Simulation summary

Compound, Symmetry, System, Theory, Remark, Result
"Zn-doped BAs (F-43m, 3.12% of B sites substituted, 1.1×10²¹ cm⁻³)", -, "periodic dopants in charge state q = 0, undoped lattice parameters from r2SCAN, w/o SOC", r2SCAN meta-GGA, not checked against measurements, shift on doping of the lowest level into which the valence band edge splits -1.027 eV; spectral weight of the lowest level into which the valence band edge splits 12 %; shift on doping of the second-lowest level into which the valence band edge splits 0.241 eV; spectral weight of the second-lowest level into which the valence band edge splits 85 %
amorphous In-Ga-Zn oxide (In:Ga:Zn = 1:3:2), -, metal atom (of those within 4 Å) whose 1s level changes most at an O vacancy (charge +2), HSE06 on r²SCAN geometries, "such values missed their lab check, which had only other elements; a learned potential made the glass; some sites include a lasting rearrangement of the glass", size of the quadrupole coupling C_Q of ¹¹⁵In (mean over 6 sites where that is In) 221 MHz; size of the quadrupole coupling C_Q of ¹¹⁵In (lowest of 6 sites where that is In) 127 MHz; size of the quadrupole coupling C_Q of ¹¹⁵In (highest of 6 sites where that is In) 398 MHz; scatter (1σ) of the size of the quadrupole coupling C_Q of ¹¹⁵In (over 6 sites where that is In) 110 MHz
clean monoclinic HfO2(001) slab, -, "surface O atom (bonded to 2 Hf, and to Ti of the adsorbate; 0.3 Å below the adsorbate-free surface's top heavy atom) beside intact adsorbed TiCl4, θ = 0.95 nm⁻²", HSE06 ΔSCF on r²SCAN+rVV10 geometries, "its lab check passed, but had no case like this; the surface is metastable, as it has a lower form; at best metastable, as a reacted form is lower", "core-level O 1s binding energy (from the vacuum level of the adsorbate-free surface, calibrated to one measured line) 536.68 eV; core-level O 1s binding-energy shift (relative to the substrate's own line) 0.63 eV"
zinc-blende cadmium telluride, F-43m, "Nb_Cd center, N↑ − N↓ equivalent to 1 μB at q = +2 and 2 μB at q = +1", DD-r²SCAN, such values missed their lab check, emission width at 0 K (electron capture at charge +2) 0.15 eV
reaction Ru(dmbd)(CO)3* → Ru(CH3C(CH2)C(CH2)CH2)(CO)3* + H* on Al-terminated RuAl(100) precovered with 14.9 Al per nm², -, "1.61 nm² cell, dmbd: 2,3-dimethylbutadiene", harmonic transition-state theory on r²SCAN+rVV10//rev-vdW-DF2, "the same calculation in rev-vdW-DF2 missed its lab check on clean surfaces' barriers; the surface itself rearranges; an adsorbed state may be short-lived; the barrier may be far too high, as the path may not begin at the reactant's lowest pose; the layer is metastable; DFT didn't follow the whole path; may be too fast, as any rise to the separated fragments isn't counted", log10 of the forward rate constant in s⁻¹ (200 °C) -1.7; log10 of the forward rate constant in s⁻¹ (300 °C) 0.8; log10 of the forward rate constant in s⁻¹ (400 °C) 2.6
"SiClN(CH3)2(ads) → SiN(CH3)2(ads) + Cl(ads) on NiSi(010) (Ni/Si termination, b < a < c)", -, -, harmonic transition-state theory on optB88-vdW//rev-vdW-DF2, the same calculation in rev-vdW-DF2 missed its lab check on barriers, "log10 of the forward rate constant in s⁻¹ (200 °C) 5.2; log10 of the forward rate constant in s⁻¹ (300 °C) 6.5; log10 of the forward rate constant in s⁻¹ (400 °C) 7.5; log10 of the backward rate constant in s⁻¹ (300 °C, per site at unit coverages) 7.2"
alpha-alumina, R-3c, "F_O-Ca_Al pair, charge +1, spin 1/2, about C1 symmetry, nucleus: Al with 6 O at 1.83 to 1.98 Å, 3.28 Å from the atom with the most spin", DD-PBE0 on HSE06 geometries, -, quadrupole coupling eQVzz/h of ²⁷Al 3.43 MHz; net spin on the atom (in its Voronoi cell) -0.002 electrons
bixbyite indium oxide, Ia-3, "F_i-Hf_In pair, charge +1, spin 1/2, on the In site with 6 O at a mean 2.19 Å, about C1 symmetry, nucleus: O with 1 Hf at 2.15 Å and 3 In at 2.19 to 2.22 Å, 2.58 Å from the atom with the most spin", r²SCAN on HSE06 geometries, "a lower, rearranged state exists", quadrupole coupling eQVzz/h of ¹⁷O -1.00 MHz; net spin on the atom (in its Voronoi cell) 0.048 electrons
4H-SiC, P63mc, "S on C's site next to Sc on Si's site, 4H polytype, charge +1, C3v symmetry", PBEsol at r²SCAN's lattice, -, mean distance from S to 3 Si neighbours (for the defect's S) 2.173 Å
the reaction CH3CH2OH* → CH3CHOH* + H* on Ru(0001) precovered with 2.9 PF3 per nm², -, 1.02 nm² cell, optB88-vdW//rev-vdW-DF2, the same calculation in rev-vdW-DF2 missed its lab check on clean surfaces' barriers; any barrier to entering the layer is left out, energy of the transition state relative to the gas-phase reactant -0.30 eV
cobalt monosilicide (CoSi), P213, "one S atom captured by the Co monovacancy, S coordination: 3 Co + 5 Si", PBEsol on rescaled r²SCAN geometries, "not checked against measurements; the small cell strains the interstitial, raising its energy", "binding energy of interstitial S to the vacancy (positive if they attract, without zero-point energy) 3.39 eV; binding energy of interstitial S to the vacancy (positive if they attract, with zero-point energy from r2SCAN) 3.42 eV"
fluorosilicate glass (SiOF) with 7% F (modelled as Si36F8O68), -, "reaction Si-O + HBr → Si-Br + H-O of one molecule with one Si-O bond, at one 1.62 Å bond picked as typical, with the attacked Si bonded to 4 O, and the leaving O to 2 Si at an angle of 150° to the bond", r²SCAN on r²SCAN+rVV10 geometries, "barely checked against measurements; the glass is a bond-switching model; probably about 0.2 eV too low, to judge by coupled cluster on molecules", transition-state energy (relative to the free gas and the empty glass) 1.92 eV; activation barrier (from the molecule's lowest state beside the bond) 1.73 eV
Mg3CdTe4 (magnesium cadmium telluride), P-43m, "Y_Mg center, atomically ordered alloy, each species in equilibrium with its pure elemental phase", HSE06 hybrid DFT, a hybrid suits this metal reservoir poorly; not checked against measurements, formation energy with Fermi level in mid gap -0.71 eV; most stable charge with Fermi level in mid gap 1 e; formation energy with Fermi level at valence band top (charge +1) -2.09 eV; formation energy with Fermi level at valence band top (charge -1) 2.98 eV
single Fe adatom at a densely packed step edge of V(110), -, -, transition-state theory on RPBE with PBEsol's prefactor, "the same calculation in r2SCAN+rVV10 missed its lab check on barriers; the adatom is metastable, as it's lower once it enters or rearranges the surface; functionals disagree on its spin; the prefactor is assumed, and may be tenfold off", rate per path of descending the step by exchange (25 °C) 1.5e+09 s⁻¹; rate per path of descending the step by exchange (100 °C) 7.2e+09 s⁻¹; rate per path of descending the step by exchange (250 °C) 4.2e+10 s⁻¹; rate per path of descending the step by exchange (400 °C) 1.1e+11 s⁻¹
OH adsorbed on the Al-terminated Ni2Al3(10-11) surface, -, -, r²SCAN+rVV10//rev-vdW-DF2, the same calculation in rev-vdW-DF2 missed its lab check, formation energy (against H2O(g) and H2(g)) -1.95 eV
amorphous indium zinc oxide with an atomic In:Zn ratio of 5:1, -, pristine structure from quench run 3, HSE06 ΔSCF on r²SCAN geometries, such values missed their lab check; a learned potential made the glass, change in the mean binding-energy difference O 1s less In 3d (relative to crystalline In2O3) -0.15 eV; change in the mean binding-energy difference O 1s less Zn 2p (relative to crystalline ZnO) -0.52 eV
"short-circuited Au/KNbO3/Au heterostructure (tetragonal P4mm film, all layers (001)-oriented)", -, "16 cation planes, NbO2-terminated bottom and KO-terminated top, fcc Au electrodes strained to the film, abrupt single-domain model, P up after spontaneous switching from P down, planes numbered from the bottom interface", r²SCAN+rVV10, not checked against measurements, out-of-plane polar cation-anion offset in cation plane 13 0.20 Å; out-of-plane polar cation-anion offset in cation plane 14 0.15 Å; out-of-plane polar cation-anion offset in cation plane 15 0.20 Å; out-of-plane polar cation-anion offset in cation plane 16 0.04 Å
ZnInGaO4, R3m, "Rh on In's site, ordered model, neutral, averaged over directions", PBEsol (partly with r²SCAN force constants) + T-matrix and Boltzmann transport, "the same calculation in r2SCAN missed its lab check; the real, disordered material conducts heat much less well", lattice thermal conductivity at 300 K (1e17 defects/cm³) 22.7 W/(m K); lattice thermal conductivity at 300 K (1e18 defects/cm³) 22.7 W/(m K); lattice thermal conductivity at 300 K (1e19 defects/cm³) 22.6 W/(m K); lattice thermal conductivity at 300 K (1e20 defects/cm³) 21.5 W/(m K); lattice thermal conductivity at 300 K (1e21 defects/cm³) 16.8 W/(m K)
gas-phase dissociative ionization e⁻ + CoCp(vtms) → Co(vtms)⁺ (rearranged) + Cp + 2 e⁻, -, vtms: vinyltrimethylsilane, PBE0-D3(BJ)//ωB97X-D3(BJ), not checked against measurements, thermochemical threshold energy at 0 K 9.47 eV
gas-phase reaction CH2CCHNCH2 → CH2CCH + CH2N, -, -, CCSD(T)//PBE0-D3(BJ), not checked against measurements, reaction enthalpy at 298 K 266.1 kJ/mol
2H-MoS2, P63/mmc, "C on S's site next to Se on S's site, 2H polytype, at the measured lattice, charge 0, C3v symmetry, local vibrational mode: the highest of 3, 2-fold degenerate", r2SCAN meta-GGA, -, "share of the mode's kinetic energy (on the defect's C) 0.93; share of the mode's kinetic energy (on a Mo 2.01 Å from the defect's C, the higher in share of 2 such) 0.02; share of the mode's kinetic energy (on a Mo 2.01 Å from the defect's C, the lower in share of 2 such) 0.02; share of the mode's kinetic energy (on a Mo 2.02 Å from the defect's C) 0.02"
silicon-I, -, "Te_Si-Se_Si pair, charge +2, atom: Se with 3 Si at 2.40 Å, part of the defect", PBEsol ΔSCF on r²SCAN geometries, "such values missed their lab check, which had only other elements; one k-point can split like atoms by about 0.3 eV; less sure, as charge may have moved towards the hole", core-level Se 3d binding-energy shift (relative to Se on Si's site at charge 0) 0.32 eV
Sc at the coincidence interface of Mo(110) with Al-terminated α-Al2O3(0001), -, "substituting for Mo 0.6 Å from the interface plane, towards the Al2O3, one solute atom per 0.77 nm², matched at 11:4 surface cells, rotated by 7.1°, Al2O3 strained by 2.4% and -3.9%", r2SCAN meta-GGA, "not checked against measurements; an idealized interface, with no sites tried inside the Al2O3; the cell's two interfaces act on each other across the thin layer", segregation energy from a substitutional site in bulk Mo (negative if bound) -2.27 eV
bare Ir(111), -, "ordered monolayer of the carboxylic acid C13H23F3O2 (R-COOH → RCOO* + ½ H2, R = 12,12,12-trifluorododecyl), 3.14 molecules per nm², 1 per cell", rev-vdW-DF2, this kind of calculation missed its lab check, "monolayer thickness (from the uncoated surface's top atom to the molecules', not counting H) 13.2 Å"
zinc-blende SiGe, -, "V_Ge-V_Ge pair, ordered-alloy cell, N↑ − N↓ equivalent to 0 μB with defect charge 0 and 1 μB with defect charge -1", r2SCAN meta-GGA, the same atoms are lower as another defect; the spin is unsure; may be a broken-symmetry spin state; this method missed its lab check, transition level above valence band (0/-1) 0.22 eV; transition level below conduction band (0/-1) 0.56 eV
wurtzite gallium nitride, P63mc, "Li_i-Mn_Ga pair, charge +1, spin 2, about C1 symmetry, nucleus: Ga with 4 N at 1.89 to 2.01 Å and 1 Li at 2.33 Å, 3.4 Å from the atom with the most spin", HSE06 hybrid DFT, the isotropic part lacks core polarization, principal ⁶⁹Ga hyperfine value (smallest in size) 16.2 MHz; principal ⁶⁹Ga hyperfine value (middle in size) 16.6 MHz; principal ⁶⁹Ga hyperfine value (largest in size) 19.3 MHz
amorphous indium gallium oxide with an atomic In:Ga ratio of 1:5, -, "O atom (neighbours Ga at 1.86 Å (which has 4 O), Ga at 2.03 Å (5 O), Ga at 2.13 Å (5 O), Ga at 2.17 Å (5 O)), defect-free, melt-quenched sample 1, broadened by 1 eV, energy scale aligned to the experimental peak of ZnO", r²SCAN with half a core hole, not checked against measurements; a learned potential made the glass, peak cross-section of the O K-edge absorption (1st of 4 peaks) 1.26 Mb; peak cross-section of the O K-edge absorption (2nd of 4 peaks) 1.04 Mb; peak cross-section of the O K-edge absorption (3rd of 4 peaks) 0.93 Mb; peak cross-section of the O K-edge absorption (4th of 4 peaks) 0.48 Mb
rhodium silicide (RhSi), Pnma, "He hopping between interstitial positions, along the migration path, He displaces a host Si atom and occupies its site", PBEsol on rescaled r²SCAN geometries, not checked against measurements, migration barrier for diffusion along [010] (without zero-point energy) 1.02 eV; migration barrier for diffusion along [010] (with zero-point energy from r2SCAN) 0.97 eV
ferroelectric Pca2_1 Hf0.5Zr0.5O2(001) film sandwiched between Ti-terminated TiB2(0001) electrodes under short-circuit conditions, -, "idealized single-domain stack with sharp interfaces, ordered alloy film of 8 cation planes, its in-plane lattice imposed on TiB2 (AlB2 prototype), polarization taken as the change from cubic fluorite", LDA on r²SCAN+rVV10 geometries, "not checked against measurements; a band edge is near the Fermi level in r2SCAN+rVV10, so carriers may spill into the film", out-of-plane electric field in the film (negative if it opposes the polarization) -3.0 MV/cm
zinc-blende indium phosphide, -, "N_P-Cd_In pair, charge -1, atom: Cd with 1 N at 2.30 Å and 3 P at 2.59 Å, part of the defect", PBEsol ΔSCF on r²SCAN geometries, "such values missed their lab check, which had only other elements; one k-point can split like atoms by about 0.3 eV", core-level Cd 3d binding-energy shift (relative to Cd on In's site at charge -1) 0.04 eV
Ti2AlN, P63/mmc, In on Ti's site, r2SCAN meta-GGA, -, Bader charge of In -0.32 e; magnetic moment of In 0 μB; relaxation volume 7.0 Å³; shortest In-N distance 2.51 Å; shortest In-Al distance 2.69 Å; shortest In-Ti distance 3.02 Å
"amorphous SiO2 of ordinary density, built by bond switching", -, "reaction Si-O + H2 → Si-H + H-O of one molecule with one Si-O bond, at one 1.62 Å bond picked for a low transition state, with the attacked Si bonded to 4 O, and the leaving O to 2 Si at an angle of 122° to the bond", transition-state theory on r²SCAN+rVV10, not checked against measurements; the glass is a bond-switching model; may be several orders of magnitude too high; the attacked bond doesn't fully break; no tunnelling or back reaction, "log10 of the rate constant in s⁻¹ (once the molecule is beside the bond, 25 °C) -22.0; log10 of the rate per bond in s⁻¹ (in equilibrium with the gas at 1 bar, 25 °C) -25.6"